Computed values

amorphous In-Ga-Zn oxide (In:Ga:Zn = 3:2:1), In atom (bonded to 5 O; 3.09 Å from the defect) at an O vacancy (charge +2; the missing O was bonded to 1 In, 1 Ga and 1 Zn; nearest metals Ga at 2.2 Å, In at 2.5 Å, Zn at 2.6 Å, In at 3.1 Å and Ga at 3.5 Å) | HSE06 on r2SCAN geometries (remark: such values missed their lab check, which had only other elements; a learned potential made the glass) | quadrupole coupling constant C_Q of ¹¹⁵In -328 MHz
amorphous oxide of In and Ga in the atomic ratio 1:1, In atom (bonded to 6 O; 3.79 Å from the defect) at an O vacancy with one H 3.2 Å away (charge -1; as H on metal; the missing O was bonded to 1 In and 2 Ga; the metals nearest to the vacant site are In at 1.7 Å, Ga at 1.7 Å, Ga at 2.2 Å, Ga at 2.6 Å and Ga at 3.5 Å) | HSE06 on r2SCAN geometries (remark: such values missed their lab check, which had only other elements; a learned potential made the glass; metals trap two of the electrons, and in HSE06 such forms are almost never as stable as charge +1; includes a lasting rearrangement of the glass) | quadrupole coupling constant C_Q of ¹¹⁵In 102 MHz
amorphous oxide of In and Zn in the atomic ratio 2:1, In atom (bonded to 5 O; 3.06 Å from the defect) at interstitial H (charge -1; as a hydroxyl; nearest metals Zn at 2.4 Å, Zn at 2.5 Å, In at 2.7 Å, In at 2.8 Å and In at 3.0 Å) | LAK on r2SCAN geometries (remark: such values missed their lab check, which had only other elements; a learned potential made the glass; metals trap two of the electrons, and in HSE06 such forms are almost never as stable as charge +1; includes a lasting rearrangement of the glass) | quadrupole coupling constant C_Q of ¹¹⁵In 279 MHz
amorphous InGaZnO_x (In/Ga/Zn molar ratio 5/1/6), In atom (bonded to 6 O at 2.12 to 2.26 Å), pristine structure from quench run 7 | LAK on r2SCAN geometries (remark: such values missed their lab check, which had only other elements; a learned potential made the glass) | quadrupole coupling constant C_Q of ¹¹⁵In -119 MHz
amorphous InGaZnO4 of low density (4.75 g/cm³), In atom (bonded to 4 O; 3.74 Å from the defect) at two interstitial H from a split H2 (charge 0; as one H on metal and a hydroxyl; the metals nearest to either H are Zn at 1.9 Å, In at 1.9 Å, Ga at 2.4 Å, In at 2.5 Å and Zn at 3.2 Å) | r²SCAN (remark: such values missed their lab check, which had only other elements; a learned potential made the glass) | quadrupole coupling constant C_Q of ¹¹⁵In 344 MHz | electric field gradient asymmetry parameter 0.62
amorphous In-Ga-Zn oxide (In:Ga:Zn = 2:1:2), In atom (bonded to 5 O; 3.30 Å from the defect) at an O vacancy (charge +2; the missing O was bonded to 2 In, 1 Ga and 1 Zn; nearest metals Ga at 2.1 Å, Zn at 2.4 Å, In at 2.4 Å, In at 2.7 Å and Ga at 3.0 Å) | HSE06 on r2SCAN geometries (remark: such values missed their lab check, which had only other elements; a learned potential made the glass; includes a lasting rearrangement of the glass) | quadrupole coupling constant C_Q of ¹¹⁵In 170 MHz
amorphous In-Ga-Zn oxide (In:Ga:Zn = 10:1:1), In atom (bonded to 6 O at 2.07 to 2.53 Å), defect-free, quenched sample 7 | LAK on r2SCAN geometries (remark: such values missed their lab check, which had only other elements; a learned potential made the glass; the sign means little, as η is near 1) | quadrupole coupling constant C_Q of ¹¹⁵In -296 MHz
amorphous In-Ga oxide (In:Ga = 2:1), In atom (bonded to 6 O at 2.11 to 2.26 Å), defect-free, quenched sample 8 | r2SCAN with semicore states (remark: such values missed their lab check, which had only other elements; a learned potential made the glass) | quadrupole coupling constant C_Q of ¹¹⁵In 130 MHz
amorphous oxide of In and Ga in the atomic ratio 3:1, In atom (bonded to 5 O; to 6 O without the defect; 2.26 Å from the defect) at an O vacancy (charge 0; the missing O was bonded to 3 In; nearest metals In at 1.6 Å, In at 1.8 Å, In at 2.3 Å, Ga at 3.6 Å and In at 3.8 Å) | LAK on r2SCAN geometries (remark: such values missed their lab check, which had only other elements; a learned potential made the glass) | quadrupole coupling constant C_Q of ¹¹⁵In 196 MHz
amorphous oxide of In and Zn in the atomic ratio 5:1, In atom (bonded to 5 O and 1 H; to 5 O without the defect; 2.26 Å from the defect) at interstitial H (charge -1; as H on metal; nearest metals Zn at 1.7 Å, In at 1.9 Å, In at 2.3 Å, In at 3.1 Å and In at 3.4 Å) | HSE06 on r2SCAN geometries (remark: such values missed their lab check, which had only other elements; a learned potential made the glass; usually not the lowest form at this charge) | quadrupole coupling constant C_Q of ¹¹⁵In 202 MHz
amorphous In-Ga-Zn oxide (In:Ga:Zn = 3:1:2), In atom (bonded to 4 O; to 5 O without the defect; 2.27 Å from the defect) at an O vacancy (charge 0; the missing O was bonded to 3 In; nearest metals In at 1.9 Å, In at 1.9 Å, In at 2.3 Å, Zn at 3.5 Å and Zn at 3.5 Å) | r²SCAN (remark: such values missed their lab check, which had only other elements; a learned potential made the glass) | quadrupole coupling constant C_Q of ¹¹⁵In -167 MHz | electric field gradient asymmetry parameter 0.65
amorphous In-Ga-Zn oxide (In:Ga:Zn = 2:3:1), In atom (bonded to 4 O; to 5 O without the defect; 2.56 Å from the defect) at interstitial H (charge -1; as H on metal; nearest metals Zn at 1.6 Å, Zn at 1.8 Å, In at 2.6 Å, Ga at 3.1 Å and Ga at 3.4 Å) | LAK on r2SCAN geometries (remark: such values missed their lab check, which had only other elements; a learned potential made the glass; usually not the lowest form at this charge; includes a lasting rearrangement of the glass) | quadrupole coupling constant C_Q of ¹¹⁵In 355 MHz
amorphous InGaZnO_x (In/Ga/Zn molar ratio 5/1/3), In atom (bonded to 6 O at 2.18 to 2.36 Å), pristine structure from quench run 6 | LAK on r2SCAN geometries (remark: such values missed their lab check, which had only other elements; a learned potential made the glass) | quadrupole coupling constant C_Q of ¹¹⁵In -169 MHz
amorphous oxide of In and Ga in the atomic ratio 1:2, In atom (bonded to 5 O; 3.67 Å from the defect) at interstitial H (charge -1; as a hydroxyl; nearest metals Ga at 2.3 Å, Ga at 2.4 Å, Ga at 2.6 Å, Ga at 3.0 Å and In at 3.3 Å) | LAK on r2SCAN geometries (remark: such values missed their lab check, which had only other elements; a learned potential made the glass; metals trap two of the electrons, and in HSE06 such forms are almost never as stable as charge +1) | quadrupole coupling constant C_Q of ¹¹⁵In 200 MHz
amorphous InGaZnO_x (In/Ga/Zn molar ratio 1/2/1), In atom (bonded to 6 O; to 5 O without the defect; 3.02 Å from the defect) at interstitial H (charge -1; as a hydroxyl; nearest metals Ga at 2.5 Å, In at 2.7 Å, In at 3.0 Å, Ga at 3.1 Å and Zn at 3.1 Å) | HSE06 on r2SCAN geometries (remark: such values missed their lab check, which had only other elements; a learned potential made the glass; it may ionize in a larger cell; metals trap two of the electrons, and in HSE06 such forms are almost never as stable as charge +1) | quadrupole coupling constant C_Q of ¹¹⁵In -320 MHz
amorphous In2O3, In atom (bonded to 5 O; 2.52 Å from the defect) at an O vacancy with one H 2.6 Å away (charge -1; as H on metal; the missing O was bonded to 4 In; the metals nearest to the vacant site are In at 1.8 Å, In at 2.1 Å, In at 2.3 Å, In at 3.0 Å and In at 3.9 Å) | HSE06 on r2SCAN geometries (remark: such values missed their lab check, which had only other elements; a learned potential made the glass; it may ionize in a larger cell; metals trap two of the electrons, and in HSE06 such forms are almost never as stable as charge +1) | quadrupole coupling constant C_Q of ¹¹⁵In -198 MHz
amorphous InGaZnO_x (In/Ga/Zn molar ratio 1/3/6), In atom (bonded to 5 O; 3.42 Å from the defect) at interstitial H (charge -1; as H on metal; nearest metals Zn at 1.7 Å, Zn at 1.7 Å, Zn at 3.1 Å, Zn at 3.1 Å and Zn at 3.3 Å) | HSE06 on r2SCAN geometries (remark: such values missed their lab check, which had only other elements; a learned potential made the glass; usually not the lowest form at this charge; the sign means little, as η is near 1) | quadrupole coupling constant C_Q of ¹¹⁵In -194 MHz
amorphous InGaZnO_x (In/Ga/Zn molar ratio 2/1/3), In atom (bonded to 6 O; 3.75 Å from the defect) at an O vacancy holding one H (charge -1; as H on metal; the missing O was bonded to 2 In and 2 Zn; nearest metals In at 2.2 Å, In at 2.3 Å, Zn at 2.4 Å, Ga at 2.9 Å and Zn at 3.0 Å) | LAK on r2SCAN geometries (remark: such values missed their lab check, which had only other elements; a learned potential made the glass; it may ionize in a larger cell; metals trap two of the electrons, and in HSE06 such forms are almost never as stable as charge +1; the sign means little, as η is near 1) | quadrupole coupling constant C_Q of ¹¹⁵In -211 MHz
amorphous oxide of In and Zn in the atomic ratio 1:1, In atom (with a share of the trapped electrons; neighbours O at 2.18, 2.21, 2.24 and 2.34 Å; nearest metal Zn at 2.72 Å; 3.32 Å from the defect) at interstitial H (charge -1; as a hydroxyl; nearest metals Zn at 2.5 Å, Zn at 2.6 Å, Zn at 2.7 Å, In at 2.9 Å and Zn at 3.2 Å) | HSE06 on r2SCAN geometries (remark: such values missed their lab check, which had only other elements; a learned potential made the glass; it may ionize in a larger cell; metals trap two of the electrons, and in HSE06 such forms are almost never as stable as charge +1) | quadrupole coupling constant C_Q of ¹¹⁵In -154 MHz | electric field gradient asymmetry parameter 0.76
amorphous In-Ga-Zn oxide (In:Ga:Zn = 4:1:1), In atom (bonded to 5 O; 3.62 Å from the defect) at interstitial H (charge +1; as a hydroxyl; nearest metals Zn at 2.3 Å, Ga at 2.5 Å, In at 2.6 Å, In at 3.4 Å and In at 3.4 Å) | HSE06 on r2SCAN geometries (remark: such values missed their lab check, which had only other elements; a learned potential made the glass; includes a lasting rearrangement of the glass) | quadrupole coupling constant C_Q of ¹¹⁵In -280 MHz
amorphous InGaZnO_x (In/Ga/Zn molar ratio 3/1/1), In atom (bonded to 5 O; 3.72 Å from the defect) at interstitial H (charge -1; as H on metal; nearest metals In at 1.8 Å, In at 2.0 Å, Ga at 3.2 Å, Zn at 3.3 Å and Ga at 3.5 Å) | HSE06 on r2SCAN geometries (remark: such values missed their lab check, which had only other elements; a learned potential made the glass; usually not the lowest form at this charge) | quadrupole coupling constant C_Q of ¹¹⁵In -246 MHz
amorphous oxide of In and Ga in the atomic ratio 1:5, In atom (bonded to 5 O; 3.42 Å from the defect) at an O vacancy (charge +2; the missing O was bonded to 3 Ga; nearest metals Ga at 2.2 Å, Ga at 2.3 Å, Ga at 2.3 Å, Ga at 3.4 Å and In at 3.4 Å) | HSE06 on r2SCAN geometries (remark: such values missed their lab check, which had only other elements; a learned potential made the glass; the sign means little, as η is near 1) | quadrupole coupling constant C_Q of ¹¹⁵In 258 MHz
amorphous oxide of In and Zn in the atomic ratio 1:3, In atom (bonded to 5 O; 2.98 Å from the defect) at interstitial H (charge -1; as H on metal; nearest metals Zn at 1.6 Å, Zn at 1.7 Å, In at 3.0 Å, Zn at 3.0 Å and In at 3.1 Å) | LAK on r2SCAN geometries (remark: such values missed their lab check, which had only other elements; a learned potential made the glass; the structure isn't a minimum in HSE06; usually not the lowest form at this charge) | quadrupole coupling constant C_Q of ¹¹⁵In 215 MHz